Computed values

Calculations on a Bi atom occupying a Ge lattice site in β-germanium(IV) nitride (1-in-12 replacement) with PBE+D3 (remark: doubtful) yield a total magnetic moment per cell of 0.333 μ_B and a largest single-site spin moment (m_max) of 0.078 μ_B. With DFT (LDA), we obtain for an ultrathin sheet of GeSb2Se4 (R3m) (1 layer thick) (remark: doubtful) a CBM depth below vacuum of 5.7 eV. Calculations on Cd5Se4Te (I-4m2) with bond-order (force field) yield an average volume per atom of 29 Å³ per atom. With MACE-MPA-0 (machine-learned potential), we obtain for WGeSi (P4/mmm) a bulk modulus of 215 GPa. With DFT-HSE06, we obtain for Cr2SbTe (P-6m2) a largest single-site spin moment (m_max) of 3.672 μ_B. With DFT-r2SCAN, we obtain for CuPN2(110) (I-42d) (6.2 Å thick) a surface energy σ of 1.6 J/m^2. Calculations on MoW3S4O4 (Cm) with PBE+D3(BJ) yield a calculated bandgap of 0.8 eV. Calculations on an ultrathin sheet of nickel dibromide (NiBr2) (R-3m) (2 layers thick) with rVV10 yield an IP of 6.1 eV. With DFT-PBEsol, we obtain for the lithium copper vanadium sulfide LiCu2VS4 (P-42m) a bulk modulus of 28 GPa. Calculations on Si3Ge2Sn (Imm2) with PET-MAD-S 1.6 (machine-learned potential) yield a formation energy of 0.1 eV per atom. With DFT-PBE, we obtain for an ultrathin sheet of Sn2Ge2S4Te3Se a formation energy of -0.1 eV per atom. Calculations on an ultrathin sheet of tetragonal stannous oxide (2 layers thick) with PBE+D3(BJ) yield a cleavage energy of 0.6 J/m^2.